First-principles data

Q: What does r2SCAN give for an O atom (neighbours Ga at 1.86 Å (which has 4 O), In at 2.07 Å (4 O), In at 2.23 Å (6 O); 2.83 Å from the defect) at an O vacancy (charge +1; the missing O was bonded to 1 In, 1 Ga and 2 Zn; nearest metals Ga at 1.8 Å, Zn at 2.0 Å, In at 2.3 Å, Zn at 2.6 Å and Ga at 3.5 Å) in low-density amorphous structure of InGaZnO$_{4}$ at 5.53 grams per cubic centimetre (remark: not checked against measurements; a learned potential made the glass; this form is never the stable one in HSE06)?
A: The ¹⁷O isotropic hfcc is -63.8 MHz, the smallest-magnitude principal value of the ¹⁷O hyperfine tensor is -51.9 MHz, the intermediate-magnitude ¹⁷O A-tensor principal component is -52.3 MHz and the largest-magnitude ¹⁷O A-tensor principal component is -87.2 MHz.